With r²SCAN-D4//ωB97X-D3(BJ), we obtain for the gas-phase protolysis ScCp2Cl + HCOOH → Sc(HCOO)Cp2 + HCl (remark: the same calculation in ωB97M-V missed its lab check on activation energies; the saddle lies below the separated products) a H(TS) − H(separated reactants) at 298 K on the singlet (S = 0) surface of -36.2 kJ/mol.
Calculations on a C atom (bonded to 3 H and C) of intact adsorbed HexSH on hydroxylated monoclinic ZrO2(-111), with 4.5 bridging OH per nm² (coverage 0.75 per nm²) with r²SCAN+rVV10 (remark: at best metastable, as a reacted form is lower) yield a minimum bond distance r_min(C–H) of 1.09 Å, a distance from C to its farthest bonded H neighbor of 1.10 Å, a bond distance R(C–C) of 1.53 Å and a z − z(top heavy atom of the adsorbate-free surface) of 1.7 Å.